Computed values

- atomic F adsorbed on stepped Rh(211), least strongly bound atom of the F adlayer (5.6 nm⁻², 4 per cell), lowest-energy site, other adatoms remaining on the surface: rev-vdW-DF2 vibrational frequency of F in the fixed host (lowest of three modes) 119 cm⁻¹, vibrational frequency of F in the fixed host (middle of three modes) 171 cm⁻¹, vibrational frequency of F in the fixed host (highest of three modes) 365 cm⁻¹
- added fluorine atom in amorphous Hf41Si11N48, in one cell, at the most stable site, with nearby atoms Hf 2.07, Hf 2.18, N 2.77 Å away: r2SCAN (remark: a most stable site has a host atom moved to another place, and a lower one may have been missed; a learned potential made the glass) vibrational frequency of F in the fixed host (lowest of three modes) 160 cm⁻¹, vibrational frequency of F in the fixed host (middle of three modes) 214 cm⁻¹, vibrational frequency of F in the fixed host (highest of three modes) 451 cm⁻¹
- Ni-terminated δ-Ni2Si(100) slab with F in a subsurface interstitial position, axes b < a < c, 1.9 F atoms/nm², most stable site 2.15 to 4.3 Å deep: rev-vdW-DF2 (remark: metastable, as a structure with a displaced host atom lies lower) vibrational frequency of F in the fixed host (lowest of three modes) 217 cm⁻¹, vibrational frequency of F in the fixed host (middle of three modes) 300 cm⁻¹, vibrational frequency of F in the fixed host (highest of three modes) 425 cm⁻¹
- transition state for F diffusion into the stepped Ir(211) surface, 9.6×10¹⁴ F atoms/cm² adlayer (7 per cell), weakest-bound atom, others on the surface, between most stable sites at ≤ 2.15 Å and 2.15–4.3 Å depth: rev-vdW-DF2 (remark: the saddle leads to a state with a displaced host atom) vibrational frequency of F in the fixed host (lower of two modes across the path) 338 cm⁻¹, vibrational frequency of F in the fixed host (higher of two modes across the path) 378 cm⁻¹
- atomic F on the N-terminated ε-TaN(10-11) surface, least strongly bound atom of the F adlayer (4.8 nm⁻², 4 per cell), lowest-energy site, other adatoms remaining on the surface: rev-vdW-DF2 vibrational frequency of F in the fixed host (lowest of three modes) 191 cm⁻¹, vibrational frequency of F in the fixed host (middle of three modes) 363 cm⁻¹, vibrational frequency of F in the fixed host (highest of three modes) 432 cm⁻¹